First-principles data

We ran GGA-PBE on AlCNb2 (space group P63/mmc) (same cell size and shape as Nb2CSn) and found that its DOS near E_F (about ±0.2 eV) is 0.477 states/eV per atom.

When L12 ScPt3 (space group Pm-3m) is calculated with r²SCAN, the DOS near E_F (about ±0.2 eV) is 0.667 states/eV per atom and the mean Fermi speed is 4.020 10⁵ m/s.

We ran GGA-PBEsol on Ga2ScZr (space group Pmmm) (-1% equibiaxial strain in (001)) and found that its DOS near E_F (about ±0.2 eV) is 0.794 states/eV per atom, its mean Fermi speed is 3.487 10⁵ m/s, its elastic strain energy is 1.635 meV atom⁻¹ and its mean biaxial stress (tension positive) is -1.393 GPa.

We ran RPBE on Ni2PdPtSi4 (space group Pm) (uniaxial [010] strain of +1.5%, laterally clamped) and found that its DOS near E_F (about ±0.2 eV) is 0.289 states/eV per atom.

We ran LDA on ordered Sn0.25Si0.25Ge0.5 (space group R3m) (+1.6% axial strain in the [0001] direction) and found that its DOS near E_F (about ±0.2 eV) is 0.081 states/eV per atom.

When AuInO2 (space group P4/mmm) is calculated with LDA, the DOS near E_F (about ±0.2 eV) is 0.406 states/eV per atom and the mean Fermi speed is 2.977 10⁵ m/s.

When RhCuAl2 (space group P4/mmm) is calculated with LDA, the DOS near E_F (about ±0.2 eV) is 0.285 states/eV per atom and the mean Fermi speed is 7.295 10⁵ m/s.

We ran r²SCAN on PtNiGe2 (space group Pmn21) (+1% biaxial strain in the (001) plane, other dimensions held) and found that its DOS near E_F (about ±0.2 eV) is 0.320 states/eV per atom, its elastic strain energy is 2.973 meV atom⁻¹ and its mean biaxial stress (tension positive) is 3.350 GPa.

We ran GFN1-xTB (tight binding) on GeSi7 (space group R3) (-1% biaxial strain in the (0001) plane) and found that its DOS near E_F (about ±0.2 eV) is 0.131 states/eV per atom, its elastic strain energy is 1.891 meV atom⁻¹ and its mean biaxial stress (tension positive) is -1.395 GPa.

When AuIn2Sb (space group F-43m) (same cell size and shape as Li2AuSb) is calculated with GGA-PBE, the DOS near E_F (about ±0.2 eV) is 0.431 states/eV per atom and the mean Fermi speed is 9.294 10⁵ m/s.

We ran optB88-vdW on Al6TiW (space group C2/m) and found that its DOS near E_F (about ±0.2 eV) is 0.225 states/eV per atom.

We ran GGA-PBE on MnO6Sr2Ti (space group P4/mmm) (remark: not the ground state; doubtful) and found that its DOS near E_F (about ±0.2 eV) is 0.054 states/eV per atom and its spin polarization ratio near the Fermi energy is 99.31 %.

When PbPt6Sb (space group P4/mmm) is calculated with RPBE+SOC (remark: doubtful), the DOS near E_F (about ±0.2 eV) is 0.543 states/eV per atom.

We ran GGA-PBEsol on C4CoNi (space group R-3m) and found that its DOS near E_F (about ±0.2 eV) is 0.541 states/eV per atom.

When AgAuPdSn (space group Pm) is calculated with WC, the DOS near E_F (about ±0.2 eV) is 0.386 states/eV per atom.

When CCrHfN (space group P4/mmm) is calculated with GGA-PBEsol, the DOS near E_F (about ±0.2 eV) is 0.463 states/eV per atom, the mean Fermi speed is 3.924 10⁵ m/s, the spin polarization ratio near the Fermi energy is 47.69 % and the maximum atom-resolved spin moment is 2.093 Bohr magnetons.